An O atom (neighbours Ga at 1.84 Å (which has 4 O), In at 2.11 Å (5 O), In at 2.17 Å (5 O); 2.37 Å from the defect) at an O vacancy holding one H (charge +1; as H on metal; the missing O was bonded to 1 In, 1 Ga and 2 Zn; nearest metals Zn at 1.8 Å, Zn at 1.9 Å, In at 2.2 Å, Ga at 2.3 Å and Zn at 3.4 Å) in amorphous In-Ga-Zn-O (In:Ga:Zn = 2:1:3) was studied in LAK on r2SCAN geometries (remark: such values missed their lab check; a learned potential made the glass; the sign means little, as η is near 1), where its ¹⁷O quadrupolar coupling constant C_Q equals 2.54 MHz and its electric field gradient asymmetry parameter equals 0.97.
the H$_{3}$PO$_{4}$-promoted aqueous-phase hydrolysis of the Si-Ge linkage in the SiH$_{2}$(OH)-GeH$_{3}$ cluster representing SiGe (direct mechanism with no adduct intermediate, 3 additional explicit waters, etchant concentration 1 mol/L) was studied in LC-ωPBE-D3(BJ)/SMD//B3LYP-D4 (remark: this method missed its lab check; in ωB97M-V/SMD it lies below a neighboring minimum, so is no barrier from that side), where its TS2 free energy referenced to the free reactants (H-transfer step, T = 25 °C) equals 80.3 kJ/mol.
Within optB88-vdW on rev-vdW-DF2 geometries, an ordered monolayer of the phosphonic acid C4H11O3P (R-PO(OH)2 → RPO3H* + H*, R = butyl, H* on a surface anion) on bare tetragonal SrTiO3(001), TiO2-ended (Γ = 3.3 molecules nm⁻², 1/cell) (remark: not checked against measurements) is found to have a monolayer formation energy per molecule from the uncoated substrate and the vapor (negative values favorable) of -3.67 eV.
The removal of one surface atom as Mo(g) on initially bare Mo(100), after adsorbing 15.2 H per nm² (0.79 nm² cell) was studied in RPBE//r2SCAN+rVV10 (remark: not checked against measurements; an upper bound; r2SCAN+rVV10's magnetism here may be an artefact), where its ΔE$_{removal}$ at the most favorable site found, with any ligands drawn from the surface equals 6.16 eV.
Within RPBE on r2SCAN+rVV10 geometries, the short-circuited IrO$_{2}$(100)/Pca2_1-Hf$_{0.5}$Zr$_{0.5}$O$_{2}$(001)/IrO$_{2}$(100) heterostructure with each electrode terminated by its O plane (8 cation planes thick, ordered alloy, rutile IrO2 strained to fit the film, abrupt single-domain model, polarization counted from cubic fluorite, with 1/2 N added for each outermost cation at its top interface) (remark: not checked against measurements; an electrode reconstructed; such voltages were far off in lab checks, mostly with the wrong sign) is found to have a V$_{built}$-in (top-electrode minus bottom-electrode electron barrier, zero electric displacement) of 0.38 V.
Within PBEsol on HSE06 geometries, a nitrogen atom occupying an oxygen lattice site adjacent to a nitrogen atom occupying an oxygen lattice site in theta-Al$_{2}$O$_{3}$ (charge +1, spin 1/2, on the O site with 3 Al at a mean 1.79 Å and the O site with 3 Al at a mean 1.79 Å, about C2h symmetry, nucleus: N with 1 N at 1.39 Å and 3 Al at 1.99 to 2.04 Å, part of the defect and with the most spin, mean of 2 alike) (remark: this charge is never the stable one) is found to have an a$_{iso}$(¹⁴N) of 5.54 MHz, a ¹⁴N dipolar HFCC A$_{dip}$ (A∥ = A$_{iso}$ + 2A_dip) of 18.9 MHz, a ¹⁴N nuclear quadrupole coupling constant of -4.25 MHz and an integrated spin magnetization in the atom's Voronoi volume of 0.360 electrons.
The band of the Si-O stretch of O bonded to Mo and Si (mixed with the Mo-O stretch of O bonded to Mo and Si; one mode per cell) at the reacting site after the step O-H* + MoO2Cl2 → O-MoO2Cl* + HCl on Si(100)-(2×1), with one OH and one H on each dimer, and every OH on the same side of the row (1.2 nm² cell) was studied in rev-vdW-DF2 (remark: the product may have lower forms), where its mean bond distance of the stretching bonds equals 1.705 Å.
Within binary-encounter-Bethe (BEB) theory on G0W0 levels//ωB97X-D3(BJ), gaseous Sc(NH2)(NEtMe)2 (name: amidobis(ethylmethylamido)scandium) (remark: not checked against measurements) is found to have a 50 eV total electron ionisation (EI) cross-section of 29.4 Å², a 70 eV total electron ionisation (EI) cross-section of 30.9 Å², a 100 eV total electron ionisation (EI) cross-section of 29.9 Å², a 200 eV total electron ionisation (EI) cross-section of 23.7 Å², a 500 eV total electron ionisation (EI) cross-section of 13.8 Å² and a 1000 eV total electron ionisation (EI) cross-section of 8.37 Å².
Zn_Au at the (111) CTB in Au (No. 225) was studied in r2SCAN (VASP), where its V$_{rel}$ (far from the fault) equals -3.0 Å3.
*CH$_{3}$CHNH → *CH$_{3}$CNH + *H over Pt(111) was studied in harmonic transition-state theory on RPBE//rev-vdW-DF2, where its log10 k$_{f}$(200 °C) in s⁻¹ equals 9.2, its log10 k$_{f}$(300 °C) in s⁻¹ equals 10.1, its log10 k$_{f}$(400 °C) in s⁻¹ equals 10.7, its 300 °C reverse rate constant per site at unit coverages, log10(k/s⁻¹) equals 3.4 and its log10 of the reactive sticking probability at 300 °C equals -6.0.
Within DFT (r2SCAN), a Zn atom (bonded to 4 O; 1.89 Å from the defect) at an O vacancy (charge +2; the missing O was bonded to 4 Zn; nearest metals Zn at 1.9 Å, Zn at 2.0 Å, Zn at 2.2 Å, Zn at 2.5 Å and Zn at 3.4 Å) in amorphous In-Ga-Zn-O (In:Ga:Zn = 1:1:4) (remark: such values missed their lab check; a learned potential made the glass; includes a lasting rearrangement of the glass) is found to have a nuclear quadrupole coupling constant C_Q of ⁶⁷Zn of -20.1 MHz and an electric field gradient asymmetry parameter of 0.31.
Within r2SCAN+rVV10, the reaction WCl5 → WCl4* + Cl* (dissociative adsorption) on clean (110) surface of Nb (surface cell area 1.23 nm²) is found to have a zero-point vibrational contribution to the activation energy out of the adsorbed precursor state of -0.01 eV, a zero-point vibrational contribution to the energy of the activated complex, relative to the separated reactants of 0.01 eV and a change in zero-point energy on adsorption, before reaction of 0.02 eV.
Within DD-PBE0 on HSE06 geometries, Ti on Hf's site next to Y on Hf's site in HfZrO4 (Pc) (polar orthorhombic phase, Hf and Zr in alternate (001) planes, charge 0, spin 1/2, about C1 symmetry, nucleus: Zr with 7 O at 2.03 to 2.25 Å, 3.18 Å from the atom with the most spin) (remark: not checked against measurements; a lower, rearranged state exists) is found to have a C$_{Q}$(⁹¹Zr) of -31.8 MHz.
A tantalum atom occupying a molybdenum lattice site adjacent to a nitrogen atom occupying a sulfur lattice site in 2H-MoS$_{2}$ (2H polytype, at the measured lattice, charge -1, Cs symmetry, local vibrational mode: the 2nd highest of 3) was studied in DFT (r2SCAN), where its harmonic frequency equals 591 cm⁻¹ and its ν̃_harm (¹⁴N → ¹⁵N at the defect's N) equals 573 cm⁻¹.
Within rev-vdW-DF2, the elementary step SiH$_{2}$I$_{2}$* → SiH$_{2}$I* + I* on the Co/Si-terminated CoSi(100) surface precovered by 2.6 acac nm⁻² (1.56 nm² cell, acac: acetylacetonate) (remark: this method missed its lab check on clean surfaces' barriers; the layer rearranges into a higher form than its reference, and a lower one may exist) is found to have a reverse barrier height, E$_{b}$,rev, from products at infinite separation on the surface of 0.26 eV.
Within r2SCAN+rVV10, the removal of one surface atom as RuF4(g) on ruthenium (10$\bar{1}$0) surface, bare before adsorption, with 13.1 × 10¹⁴ F atoms/cm² adsorbed (surface unit cell of 0.92 nm²) (remark: not checked against measurements; an upper bound; r2SCAN+rVV10's magnetism here may be an artefact) is found to have a ΔE$_{removal}$ at the most favorable site found, with any ligands drawn from the surface of 5.21 eV.